Calculated properties

## BaSrZr2O6 [Amm2]
DFT-LDA results
longest distance from Zr to its first shell of neighbours: 2.094 Å

## VFe2Al [Fm-3m], -2% biaxial strain in the (110) plane
GGA-PBE results
density: 6.925 g/cm³
mean distance to the nearest neighbour: 2.425 Å
shortest distance from Fe to its first shell of neighbours: 2.423 Å
longest distance from Fe to its first shell of neighbours: 2.484 Å
strain normal to the (110) plane: 1.252 %

## HfTaC2 [#166]
vdW-DF2 results
formation energy: -0.87 eV per atom

## YRu3Si2 [#191], -1% equibiaxial strain in (0001)
GGA-PBEsol results
remark: doubtful: the k-mesh, or the interpolation on it, may be too coarse
density of states within about 0.2 eV of the Fermi level: 0.940 states/eV per atom

## LAO (LaAlO3) [#156]
GGA-PBE results
density: 5.145 g/cm³
mean distance to the nearest neighbour: 2.039 Å
lattice constant a: 3.538 Å
lattice constant c: 6.366 Å
mean distance from the Al site to its 4 nearest neighbours: 1.980 Å
measured: LaAlO3 (pseudocubic perovskite, R-3c): density 6.51 g/cm³ (single crystal, 298 K)

## ordered Ta0.5Nb0.5C [#187]
PET-OMAD-S (machine-learned potential) results
shear modulus (Hill average): 77.90 GPa
Young's modulus (Hill average): 210.9 GPa
elastic constant C11: 316.8 GPa
elastic constant C12: 273.3 GPa
elastic constant C13: 86.57 GPa
elastic constant C33: 650.8 GPa

## ordered Ta0.25Nb0.75N [#166], at 8 GPa
revTPSS results
volume: 10.4 Å³ per atom

## Ti3V3C2N4 [#12], +1.2% equibiaxial strain in (001)
GGA-PBE results
longest distance from Ti to its first shell of neighbours: 2.189 Å
strain normal to the (001) plane: -0.606 %